Simulation summary

Within PET-OMAD-S (machine-learned potential), Cu2Au7Zn3 (P-62m, hexagonal) is found to have an arithmetic mean of the Voigt and Reuss shear moduli of 25.67 GPa, a VRH Young's modulus of 72.61 GPa, a highest phonon frequency at q = 0 for the cell used in the calculation of 197.3 1/cm, an excess enthalpy over a mechanical mixture of P-6m2 Cu3Zn and P-6m2 Au3Zn of 8.248 meV per atom, a polycrystalline Poisson's ratio ν (Hill average) of 0.414 and an aggregate compressional wave velocity VP of 3.397 km/s.
Within PBE+D3(BJ), Sb4Se3Te3 (Pm) is found to have a lattice parameter a of 11.66 angstrom, a length of lattice vector b of 4.104 angstrom and a cell length c of 12.21 angstrom.
Within MACE-MPA-0 (machine-learned potential), Hf2Zr2CN3 (R3m, rhombohedral) is found to have a bulk modulus B0 of 264 GPa.
ordered Sn0.5Si0.5O2 (C2221, orthorhombic) was studied in HSE06@PBE, where its calculated band gap equals 4.8 eV.
Within GGA-PBEsol, Nb3CoNi7 (Cm, monoclinic) is found to have an average DOS within approximately ±0.4 eV of the Fermi level of 0.686 states/eV per atom.
Within HSE06@PBE, the (001) surface of rutile HfO2 (P42/mnm) (8.0 Å film) is found to have a calculated band gap of 4.8 eV. Experimentally, bulk HfO2 (phase not stated) has a band gap of 5.5 eV (bulk).
Within r²SCAN, YbSi(001) (Cmcm, orthorhombic) (9.6 Å film) is found to have a mean nearest-neighbour distance of 2.721 angstrom, a height difference between the highest and lowest nuclei in the film of 8.192 angstrom and a shortest interatomic distance of 2.358 angstrom.
A sheet of Ga4Te2SeS (Cm) (3 layers) was studied in PET-OMat-S+D3(BJ) (machine-learned potential), where its energy of cleavage equals 0.3 J/m2.
Within rSCAN, a sheet of ZnPbCl6 is found to have an E_vac − E_CBM of 6.3 eV.
Within PET-MAD-S 1.6 (machine-learned potential), Hf3ZrSi4C8 (Cm, monoclinic) is found to have a bulk modulus B0 of 175 GPa.
A two-dimensional (2D) nanosheet of Sb2S3 (R-3m, rhombohedral) (2 layers) was studied in PBE+D3, where its energy of cleavage equals 0.4 J/m2.
Within LDA, a neutral Zr-on-Mo antisite in ZrMoN2 (P-6m2) (36-atom cell, from the pure elements) (remark: doubtful: it includes the strain energy of another functional's geometry) is found to have a defect formation enthalpy ΔHf of -3.0 eV.
Ca6As3BrCl2 (P31m) was studied in MS2, where its calculated band gap equals 2.1 eV.
Within GGA-PBEsol, rocksalt SrO(110) (Fm-3m, cubic) (9.1 Å film) is found to have an E_vac − E_CBM of 1.4 eV. In the lab, SrO (Fm-3m) shows an electron affinity of 1 eV.
MgZn5O6 (P31m, trigonal) was studied in GGA-PBEsol, where its conduction-band effective mass equals 0.19 mₑ.
Within SCAN, Pt2LiAg3H4 (C2) (remark: doubtful: it includes the strain energy of another functional's geometry) is found to have a formation enthalpy of -0.1 eV per atom.
A two-dimensional (2D) nanosheet of SnSeS (P1, triclinic) (2 layers) was studied in HSE06@PBE, where its calculated lowest direct bandgap equals 1.787 eV.
W2MoS5Te (Cm) was studied in PET-OMAD-S+D3(BJ) (machine-learned potential), where its arithmetic mean of the Voigt and Reuss shear moduli equals 49.87 GPa, its VRH Young's modulus equals 122.5 GPa and its polycrystalline Poisson's ratio ν (Hill average) equals 0.229.
Within r²SCAN, the point defect S(N) (next to 5 Nb and 1 Ta) in TaNb2N3 (Pmn21, orthorhombic) (16.7% S) is found to have an average DOS within approximately ±0.4 eV of the Fermi level of 0.188 states/eV per atom.
Within AM05, the neutral point defect v(Al) (site 3 of 4) in ordered In0.2Al0.8Sb (P1, triclinic) (30-atom cell) is found to have a calculated maximum bandgap in the neighbourhood of the Fermi energy of 0.543 eV and a calculated energy gap between occupied and unoccupied states of 0.000 eV.
RbKTiCl6 (F-43m) was studied in LDA, where its volume equals 24 Å^3/atom.
orthorhombic WP(100) (8.5 Å film) was studied in GGA-PBE, where its average DOS within approximately ±0.2 eV of the Fermi level equals 0.563 states/eV per atom.
The (010) surface of Ba2Sn (Pnma) (5.7 Å film) was studied in LDA, where its IP equals 0.5 eV.
Within GGA-PBEsol, α-Li3N(10-10) (12.5 Å film) is found to have an E_vac − E_CBM of 1.9 eV.